formula; space group; case; method; remark; result
the fourth transition state in the aqueous cleavage of the Si-O bond of SiF3-OGe(OH)3 (a cluster model of SiGe's oxide) by water; -; "3 further explicit waters, in pure water, associative path; at this point: Si-O breaks"; ωB97M-V/SMD//B3LYP-D4; -; "Wiberg bond order between the central Si and the leaving O 0.25; intrinsic atomic orbital partial charge on the central silicon atom 2.05 e; charge of the departing O atom in the intrinsic atomic orbital basis -0.82 e"
hafnon (hafnium orthosilicate); -; O vacancy (V_O), net spin 0 μB at charge -2 and 1 μB at charge -3; HSE06 hybrid DFT; the spin is unsure; "configuration-coordinate difference ΔQ between the q = -2 and q = -3 equilibrium geometries 1.84 amu^½ Å; maximum displacement of any atom between the q = -2 and q = -3 geometries 0.12 Å"
NiAs-type IrSb; -; r2SCAN structure; LAK + Boltzmann transport with a constant relaxation time; "the same calculation in r2SCAN missed its lab check on Hall coefficients for a constant mean free path; the lattice has imaginary phonons at 295 K in one or more functionals; a component's sign depends on the scattering that is assumed"; "ordinary Hall coefficient for B ∥ a and ωcτ ≪ 1 at 295 K (RH < 0 for electrons) 0.583 ×10⁻¹⁰ m³/C; ordinary Hall coefficient R0 in the low-field limit (T = 295 K, H ∥ c, negative for electrons) 1.94 ×10⁻¹⁰ m³/C; orientation-averaged normal Hall coefficient at 295 K (low field, negative for n-type conduction) 1.03 ×10⁻¹⁰ m³/C"
Co(PF3)3* fragmentation step giving Co(PF3)2* + PF3* on a CoSi(100) slab with an Co/Si mixed termination; -; -; rev-vdW-DF2; "this method missed its lab check; no saddle, as the path falls straight to the products"; activation energy along the proposed path, from the adsorbed reactant 0.13 eV
hydroxylated HfO2 (monoclinic) (-111), 2.3 terminal + 2.3 bridging OH/nm^2; -; reaction O-H* + TiCl4 → O-TiCl3* + HCl (first ligand exchange), 1.31 nm² cell; rev-vdW-DF2//r2SCAN+rVV10; not checked against measurements; "energy of adsorption before reaction, with negative values for bound states -1.51 eV; reaction energy from separated reactants to separated products -1.43 eV; reaction energy ΔE, separated reactants → adsorbed products (before desorption) -1.75 eV; E_des (product) 0.32 eV"
the gas-phase dissociative ionization e⁻ + Ga(iPr) → Ga⁺ + iPr + 2 e⁻; -; -; r2SCAN-D4//ωB97X-D3(BJ); not checked against measurements; minimum energy thermochemically required for the reaction at 0 K 8.17 eV
In-Zn-O in the amorphous phase (In:Zn at. ratio 1:3); -; O atom (bonded to 2 In and 1 Zn at 1.92 to 2.15 Å), defect-free, quenched sample 1; LAK on r2SCAN geometries; "such values missed their lab check; a learned potential made the glass"; ¹⁷O quadrupolar coupling constant C_Q 3.26 MHz
reaction Rh(acac)3* → Rh(CH3C(O)CHC(CH2)O)(acac)2* + H* on Rh(111) precovered with 23.5 B per nm²; -; 1.57 nm² cell, acac: acetylacetonate; r2SCAN+rVV10//rev-vdW-DF2; "this method puts whole depositions too far uphill; the surface itself rearranges; the layer rearranges into a higher form than its reference, and a lower one may exist; the layer has a lower arrangement that the search missed; the search may have missed a lower arrangement of the layer; the slab's lower magnetic state isn't used"; ΔE of reaction with adsorbates at infinite separation -3.06 eV
P21/c monoclinic phase of Hf0.5Zr0.5O2 with Sc dopants at 6.25% of cation sites and charge-neutralizing O vacancies at 1.56% of sites; -; clamped to the polar phase's (001) plane at 0% biaxial strain, in its own lowest orientation, one quasi-random Hf15Zr15Sc2O63 cell; r2SCAN+rVV10; -; "lattice parameter β of the monoclinic cell 98.7 degrees; volume/cation 34.40 Å^3; mean of the two in-plane normal stresses (positive in tension) -0.9 GPa"
orthorhombic PtSi; Pnma; -; HSE06 hybrid DFT; "not checked against measurements; the lattice has imaginary phonons at 295 K in one or more functionals"; "ρ₀λ product along a (constant mean free path approximation) 15.3 ×10⁻¹⁶ Ω m²; resistivity–mean free path product for transport along b, constant-λ approximation 16.8 ×10⁻¹⁶ Ω m²; ρλ along the c axis at constant λ 18.9 ×10⁻¹⁶ Ω m²; orientation-averaged ρ₀λ figure of merit in the constant-mean-free-path approximation 16.9 ×10⁻¹⁶ Ω m²"
isolated neutral In–Tl diatomic system; -; lowest electronic state found, relative to the separate atoms; scalar-relativistic PBE0; not checked against measurements; "interatomic potential energy U(r) at r = 0.4 Å 8651.0 eV; interatomic potential energy U(r) at r = 0.45 Å 6048.5 eV; interatomic potential energy U(r) at r = 0.5 Å 4379.2 eV; interatomic potential energy U(r) at r = 0.6 Å 2463.9 eV; interatomic potential energy U(r) at r = 0.7 Å 1428.2 eV; interatomic potential energy U(r) at r = 0.8 Å 851.1 eV"
otherwise H-covered 4H-SiC(000-1) with bilayer steps; -; reaction CH3* + H* → CH4(g) (recombinative desorption) at an atom of a step's edge and the lower terrace's nearest (Si-CH3 and C-H), 2.62 nm² cell; r2SCAN+rVV10; -; "Bader net atomic charge on the reacting Si atom, transition state 2.80 e; Bader net atomic charge on the reacting H atom, transition state 0.23 e"
F_O in low-density a-InGaZnO4 (5.24 g/cm³); -; at an O site originally bonded to Ga at 1.80 Å, Ga at 1.87 Å, Zn at 1.95 Å, Fermi level at the conduction band minimum, against ½F2 and ½O2; HSE06 (relaxed in HSE06); "a learned potential made the glass; not checked against measurements; one site in one model; the ion has left its site, so it's more like an interstitial near a neutral vacancy"; formation energy in charge state -1 0.29 eV
otherwise H-covered Si(001)-2×1; -; "reaction SiH2CH3* → SiH* + CH4(g) (elimination from an adsorbed fragment; the group's CH3 leaves with one of its own H atoms) at the two atoms of one dimer (Si-SiH2CH3 and Si-H), 2.36 nm² cell"; transition-state theory on RPBE//r2SCAN+rVV10; not checked against measurements; "log10[k(400 °C)/s⁻¹] -6.4; log10[k(600 °C)/s⁻¹] -1.8; log10[k(800 °C)/s⁻¹] 1.1; log10[k(1000 °C)/s⁻¹] 3.0"
monoclinic Hf0.5Zr0.5O2, space group P21/c; -; clamped to the polar phase's (111) plane at -2% biaxial strain, in its own lowest orientation, one quasi-random Hf16Zr16O64 cell; r2SCAN+rVV10; the monoclinic phase is strongly distorted; "mean net Bader charge of Hf 2.73 e; mean net Bader charge of Zr 2.69 e; mean net Bader charge of O -1.35 e"
monoclinic Hf0.25Zr0.75O2 (P21/c) missing 4.69% of its O atoms, with the resulting vacancies uncompensated; -; stress-free, one quasi-random Zr24Hf8O61 cell; DFT (PBEsol); not checked against measurements; "shortest cell edge in the pseudocubic setting 5.111 Å; intermediate pseudocubic lattice parameter 5.206 Å; largest pseudocubic lattice parameter 5.262 Å"
ZB gallium(III) arsenide; -; Ir in an interstitial position (Ir_i), net spin 1 μB at charge 0 and 0 μB at charge -1; r2SCAN meta-GGA; such values missed their lab check; "Franck–Condon shift dFC in charge state 0, from the geometry of charge state -1 0.17 eV; S (q = 0, from the q = -1 geometry) 17; 1D effective phonon energy ħΩ, charge 0, 0/-1 CCD 9 meV; Franck–Condon shift dFC in charge state -1, from the geometry of charge state 0 0.27 eV; S (q = -1, from the q = 0 geometry) 25; 1D effective phonon energy ħΩ, charge -1, 0/-1 CCD 11 meV"
bare Mo(110) surface relative to amorphous SiO2 with 4.1 OH nm⁻²; -; initial uptake of dicarbonyl(methylcyclopentadienyl)(nitrosyl)molybdenum with no inhibitor, precursor at 10 Pa; transition-state theory on r2SCAN+rVV10 (no better than guessing on published processes); "this method missed its lab check on sticking probabilities; first steps on ideal surfaces, not a film's selectivity; one patch of a glass that a learned potential made; the slab has a lower form; this approach missed its lab check on selectivity; uptake on Mo(110) may be too high"; "log10 of the ratio of the uptake rate on Mo(110) to that on SiO2 at 150 °C 13.4; log10 of the ratio of the uptake rate on Mo(110) to that on SiO2 at 250 °C 11.8; log10 of the ratio of the uptake rate on Mo(110) to that on SiO2 at 350 °C 10.7"
dissociative electron capture by gaseous C2F5Cl to give C2F5 + Cl⁻; -; parent molecule: chloropentafluoroethane; ωB97M-V//ωB97X-D3(BJ); not checked against measurements; minimum energy thermochemically required for the reaction at 0 K 0.08 eV
wurtzite GaN with Yb on 16.7% of the cation sites; -; stress-free, one quasi-random Ga40Yb8N48 cell, single domain; DFT (PBEsol); the same calculation in r2SCAN+rVV10 missed its lab check; "d33 piezoelectric coefficient 7.2 pm/V; d31 piezoelectric coefficient -3.2 pm/V; d15 piezoelectric coefficient -4.0 pm/V; film piezoelectric modulus d33,f under substrate clamping, along c 4.62 pm/V"
silicon at the Σ9 (114)[1-10] symmetric tilt grain boundary in fcc iridium; -; one solute atom per 1.25 nm²; RPBE; "only its sign in r2SCAN was checked against measurements; the parted cell's thin grains changed as it relaxed"; solute-induced change in the work of separation per solute atom in the Rice-Wang model, lowest-energy site on either fracture surface (negative = embrittling) -0.79 eV
SiO2 on the {0001} faces of 4H-SiC (structural model 2); -; "O atom (bonded to 2 Si at 1.63 to 1.64 Å with an angle of 125°; 3.1 Å from the defect's centre; 2.6 Å into the amorphous SiO2 from the interface at the Si face (0001) of 4H-SiC) at a Si dangling bond (backed by three C) with added F (charge 0; 0.1 Å into the 4H-SiC from the interface at the Si face (0001) of 4H-SiC) in a stack"; PBEsol ΔSCF on HSE06 geometries; "atoms' shifts narrowly missed their lab check; one small model of the interface"; "defect-induced shift in the O 1s binding energy of the same atom -0.12 eV; initial-state O 1s binding energy shift relative to the same atom in the defect-free structure -0.19 eV; final-state contribution to the O 1s core-level shift relative to the same atom without the defect 0.07 eV"
Si-O bond breaking by NH3 in the water-solvated Si(CH3)(OH)2-OSiH3 cluster model of a low-permittivity organosilicate; -; 3 further explicit waters, etchant at 1 mol/L, associative path; LC-ωPBE-D3(BJ)/SMD//B3LYP-D4; this method missed its lab check; "Gibbs free energy of the reactant complex relative to the separated reactants at 25 °C 27.3 kJ/mol; relative Gibbs energy of TS1 (Si-N formation, 25 °C, separated reactants taken as zero) 63.9 kJ/mol; Gibbs free energy change for forming the intermediate adduct from the separated reactants at 25 °C 56.7 kJ/mol; G_rel(TS2) at 25 °C (Si–O bond rupture, isolated reactants = 0) 112.4 kJ/mol; Gibbs free energy of the product complex relative to the separated reactants at 25 °C 82.7 kJ/mol"
ZrN; Fm-3m; in shear on (001) along [110], other stresses relaxed; RPBE; -; "true (Cauchy) shear stress when sheared by 21% 23.8 GPa; true (Cauchy) shear stress when sheared by 24.5% 26.0 GPa; true (Cauchy) shear stress when sheared by 28% 26.8 GPa; true (Cauchy) shear stress when sheared by 31.5% 26.3 GPa; true (Cauchy) shear stress when sheared by 35% 24.0 GPa"